Simulation summary

## an O vacancy near the interface of amorphous HfO2 on amorphous In3GaZn2O8, 1.2 Å into the amorphous In3GaZn2O8 from interface 1, total charge +1, reaction: H in the O vacancy → the vacancy + H on a nearby anion
HSE06 + transition-state theory with a kT/h prefactor results
remark: one path at one site in one model; the products have a lower arrangement; not checked against measurements
log10(k_rev/s⁻¹) with zero-point energy correction at 125 °C: 5.5
log10(k_rev/s⁻¹) with zero-point energy correction at 400 °C: 8.7

## dangling bond of N3≡Ga• type near the Si3N4 interface with both polar faces of Al0.25Ga0.75N, 0.6 Å into the Al0.25Ga0.75N from interface 1, the metal face, (0001), of Al0.25Ga0.75N against Si3N4, total charge 0, reaction: Ga• + H2O → Ga-OH + H
LC-ωPBE + transition-state theory with a kT/h prefactor results
remark: one path at one site in one model; the bonds that change differ from those named; a higher saddle may be missing; the products have a lower arrangement; not checked against measurements
log10(k_rev/s⁻¹) with zero-point energy correction at 125 °C: 3.3
log10(k_rev/s⁻¹) with zero-point energy correction at 400 °C: 7.5

## O vacancy near the amorphous Al2O3/amorphous InGaZnO4 interface, 2.4 Å into the amorphous InGaZnO4 from interface 1, total charge 0, reaction: the O vacancy + H2 → 2 H on its cations
RPBE + transition-state theory with a kT/h prefactor results
remark: one path at one site in one model; the H2 is bound to the site; may include a change elsewhere in the stack; not checked against measurements
log10(k_rev/s⁻¹) with zero-point energy correction at 125 °C: -4.9
log10(k_rev/s⁻¹) with zero-point energy correction at 400 °C: 2.6

## O_3≡Si• defect near the interface of SiO2 on the polar faces of 4H-SiC, 4.6 Å into the amorphous SiO2 from interface 1, the Si face, (0001), of 4H-SiC against SiO2, total charge 0, reaction: Si• + HF → Si-F + H
LC-ωPBE + transition-state theory with a kT/h prefactor results
remark: one path at one site in one model; the released atom ends up bonded, not free; an end point may not be fully relaxed; more than one step, with one saddle converged; not checked against measurements
log10(k_rev/s⁻¹) with zero-point energy correction at 125 °C: -40.4
log10(k_rev/s⁻¹) with zero-point energy correction at 400 °C: -18.4

## regular O site near the interface between amorphous InGa3Zn2O8 and amorphous Al2O3 on top of it, 1.2 Å into the amorphous Al2O3 from interface 2, total charge +1, reaction: O-H → H on another O, sought towards the channel's middle
HSE06 + transition-state theory with a kT/h prefactor results
remark: one path at one site in one model; the products have a lower arrangement; not checked against measurements
log10(k_rev/s⁻¹) with zero-point energy correction at 125 °C: -1.6
log10(k_rev/s⁻¹) with zero-point energy correction at 400 °C: 4.6

## O vacancy near the interface of La-doped HfO2/SiO2 on Si(001), 4.8 Å into the amorphous HfO2 from interface 2, the first interface of SiO2 with HfO2, total charge +1, reaction: H in the O vacancy → the vacancy + H on a nearby anion
HISS + transition-state theory with a kT/h prefactor results
remark: one path at one site in one model; the products have a lower arrangement; not checked against measurements
log10(k_rev/s⁻¹) with zero-point energy correction at 125 °C: 5.4
log10(k_rev/s⁻¹) with zero-point energy correction at 400 °C: 8.7

## an O vacancy near the interface of amorphous HfO2 on amorphous In2O3, 0.3 Å into the amorphous In2O3 from interface 2, total charge +1, reaction: H in the O vacancy → the vacancy + H on a nearby anion
HSE06 + transition-state theory with a kT/h prefactor results
remark: one path at one site in one model; the products have a lower arrangement; not checked against measurements
log10(k_rev/s⁻¹) with zero-point energy correction at 125 °C: 5.3
log10(k_rev/s⁻¹) with zero-point energy correction at 400 °C: 8.7

## a Ge dangling bond (backed by three Ge) near the interface of GeO2 on Ge(001), 1.5 Å into the Ge from interface 2, total charge +1, reaction: Ge-H + H in a bond of the channel → bare Ge + H2
HSE06 + transition-state theory with a kT/h prefactor results
remark: one path at one site in one model; not checked against measurements
log10(k_rev/s⁻¹) with zero-point energy correction at 125 °C: 4.8
log10(k_rev/s⁻¹) with zero-point energy correction at 400 °C: 8.3